Simulation summary

r2SCAN+U run on Li4MnCr3(PO4)4 (Pm) finished: Mn 3d electron count per atom (filled states) = 5.2, DOS-weighted average of E − E_VBM over occupied Mn 3d states = -3.84 eV, Cr 3d electron count per atom (filled states) = 4.4, DOS-weighted average of E − E_VBM over occupied Cr 3d states = -1.85 eV, P 3p electron count per atom (filled states) = 1.1, DOS-weighted average of E − E_VBM over occupied P 3p states = -8.15 eV
DFT (r2SCAN) run on ScPtCu2 (Pmmn) finished: Sc 3d electron count per atom (filled states) = 2.0, centre of gravity of the occupied Sc 3d states with respect to the Fermi energy = -2.87 eV, Pt 5d electron count per atom (filled states) = 9.1, centre of gravity of the occupied Pt 5d states with respect to the Fermi energy = -3.74 eV, Cu 3d electron count per atom (filled states) = 9.7, centre of gravity of the occupied Cu 3d states with respect to the Fermi energy = -3.03 eV
DFT (r2SCAN) run on CuAsOSe (P21) finished: stiffness coefficient c11 = 55.5 GPa, stiffness coefficient c12 = 18.7 GPa, stiffness coefficient c13 = 19.4 GPa, stiffness coefficient c22 = 61.1 GPa, stiffness coefficient c23 = 6.3 GPa, stiffness coefficient c33 = 38.0 GPa
r2SCAN+rVV10 run on MnGaCr2Te6 (R3) finished: mean atomic volume = 26.0 Å³ per atom
r2SCAN+rVV10 shifted to the HSE06 gap run on RbNpI2Br6 (P-1) finished: static index of refraction (electronic only) = 2.29, high-frequency dielectric constant = 5.26, real part of the complex refractive index at 589 nm = 2.51, long-wavelength birefringence = 0.502, refractive-index anisotropy at 589 nm = 1.364, photon energy at which the direct absorption coefficient reaches 1 μm⁻¹ = 1.15 eV
DFT (r2SCAN) run on Mg14SiBi (Amm2) finished: absorption cross section per unit volume of a small sphere in water from 400 to 700 nm = 6.7 μm²/μm³, absorption cross section per unit volume of a small sphere in water from 700 to 1350 nm = 1.5 μm²/μm³
DFT (r2SCAN) run on TiFeCoGe (F-43m) finished: absorption cross section per unit volume of a small sphere in water from 400 to 700 nm = 7.5 μm²/μm³, absorption cross section per unit volume of a small sphere in water from 700 to 1350 nm = 4.5 μm²/μm³
DFT (r2SCAN) run on ScCo4Al (F-43m) finished: EFG Vzz (Sc) = 0.00 ×10²¹ V/m², EFG Vzz (Co) = -3.63 ×10²¹ V/m², η of the EFG at Co = 0.00, abs(CQ) for Co = 36.9 MHz, maximum cobalt nuclear quadrupole resonance (NQR) frequency = 7.90 MHz, EFG Vzz (Al) = 0.00 ×10²¹ V/m²
DFT (r2SCAN) run on ordered Zr0.5Ti0.5B2 (P6/mmm) finished: ⟨ε2^inter⟩ (800–2500 nm) = 34
DFT (r2SCAN) run on Rb2GeW3O12 (C2) finished: minimum tungsten–oxygen bond distance d_min = 1.80 angstrom, minimum germanium–oxygen bond distance d_min = 1.87 angstrom, minimum rubidium–oxygen bond distance d_min = 2.91 angstrom
r2SCAN+rVV10 run on C14H16N2O8Zn (P-1) finished: minimum hydrogen–oxygen bond distance d_min = 0.98 angstrom, minimum hydrogen–carbon bond distance d_min = 1.08 angstrom, minimum carbon–oxygen bond distance d_min = 1.25 angstrom, minimum nitrogen–oxygen bond distance d_min = 1.32 angstrom, nearest-neighbour C–C distance = 1.37 angstrom, minimum zinc–oxygen bond distance d_min = 2.03 angstrom
DFT (r2SCAN) run on Ca3Rh6Si5 (Pmmn) finished: product of resistivity and electron mean free path along the least favourable axis = 74.7 ×10⁻¹⁶ Ω m²